DFT results

HfTiMo2N4 in C2/m, neutral Hf vacancy, 32-atom cell | PBEsol (remark: doubtful: it relaxed to a cell whose proportions differ from the given one's by over 8%) | density of states within about 0.4 eV of the Fermi level: 0.497 states/eV per atom
MgYAl$_{4}$(100) surface in Immm, 4.5 Å thick film | LDA | density of states within about 0.2 eV of the Fermi level: 0.637 states/eV per atom
ScSe(11$\bar{2}$0) surface in P6$_{3}$/mmc, 3.7 Å thick film | LDA | theoretical band gap: 0.00 eV
SnSiBi2Te6 in P31m | r2SCAN+rVV10 (remark: doubtful) | mean electron effective mass: 0.12 electron masses
LaSc$_{5}$Zn$_{4}$(110) surface in P4/mmm, 4.7 Å thick film | HSE06 | theoretical band gap: 0.00 eV
ScAg$_{2}$Sb in P4/mmm, point defect Nb$_{Sc}$, 1/8 substitution | r2SCAN-L | density of states within about 0.4 eV of the Fermi level: 0.356 states/eV per atom
PdIn$_{2}$ in Fm$\bar{3}$m | r2SCAN+D3(BJ) | theoretical band gap: 0.00 eV
Ni$_{2}$CuAl$_{4}$ in C2/m, point defect Fe$_{Ni}$ (site 2 of 2), 12.5% Fe doping | PBEsol | density of states within about 0.4 eV of the Fermi level: 0.353 states/eV per atom | spin polarisation near the Fermi level: -2.51 % | net spin moment of the cell: 0.912 μB | largest spin moment on one atom: 0.800 μB
ZnInPO in Pmc2$_{1}$ | LDA | theoretical band gap: 0.00 eV
Na$_{2}$Nb$_{2}$Se$_{3}$S in P3m1 | PET-OMAD-S (machine-learned potential) | shear modulus (Hill average): 40.49 GPa | Young's modulus (Hill average): 101.2 GPa | elastic constant C11: 133.0 GPa | elastic constant C12: 49.39 GPa | elastic constant C13: 33.22 GPa | elastic constant C33: 112.2 GPa
CuGaAl in P4/nmm | r2SCAN+SOC | density of states within about 0.4 eV of the Fermi level: 0.265 states/eV per atom
Rb$_{2}$KPdF$_{6}$ in I4/m, point defect Va$_{Rb}^{×}$, 30-atom cell, μ$_{i}$ = μ$_{i}$(pure element) | PBEsol | formation energy: 3.42 eV
ZrTa$_{2}$Si$_{2}$(100) surface in P4/mbm, 10.3 Å thick film | PBEsol | work function: 4.42 eV
rock-salt GaTe(001) surface, 8.7 Å thick film | r2SCAN-L | work function: 4.79 eV
h-BN in P63/mmc, sheet, 2 layers | HSE06+BSE | binding energy of the lowest direct exciton: 1.599 eV | energy of the lowest bright exciton: 4.429 eV
L12 PtCu$_{3}$, point defect Pb$_{Cu}$, 1/24 substitution | r2SCAN | lattice constant a: 3.721 Å | mean distance from the doped site to its 12 nearest neighbours: 2.735 Å | change in volume per atom: 3.068 %